Simulation summary

* gas-phase oxidative addition Ir(Me-amd)(CO) + H2 → IrH2(Me-amd)(CO), Me-amd: N,N'-dimethylacetamidinate: CCSD(T)//ωB97X-D3(BJ) (remark: the same calculation in ωB97M-V missed its lab check on activation energies; a lower saddle may exist; its basis overbinds saddles with such heavy atoms, so the barrier is probably too low) enthalpy of the singlet transition state for step 2 of 2 relative to the separated reactants at 298 K -127.3 kJ mol⁻¹
* the gas-phase silylation Ir(EtCp)(CO)2 + SiH4 → Ir(SiH3)(CO)2 + EtCpH, EtCpH: 1-ethylcyclopentadiene: r2SCAN-D4//ωB97X-D3(BJ) (remark: not checked against measurements) enthalpy of the singlet transition state for step 1 of 2 relative to the separated reactants at 298 K 106.5 kJ mol⁻¹
* gas-phase ligand-exchange reaction TiF4 + TiCl4 → TiClF3 + TiCl3F: CCSD(T)//ωB97X-D3(BJ) (remark: not checked against measurements; DFT didn't confirm the whole path; its basis overbinds saddles with such heavy atoms, so the barrier is probably too low) enthalpy of the singlet transition state for step 1 of 2 relative to the separated reactants at 298 K -9.3 kJ mol⁻¹
* gas-phase ligand exchange Ir(Me-amd)(CO)2 + AlH3 → IrH(CO)2 + AlH2(Me-amd), Me-amd: N,N'-dimethylacetamidinate: PBE0-D3(BJ)//ωB97X-D3(BJ) (remark: not checked against measurements; one step's saddle wasn't found in DFT; part of the path wasn't followed, so the barrier may be higher) enthalpy of the singlet transition state for step 1 of 2 relative to the separated reactants at 298 K -108.2 kJ mol⁻¹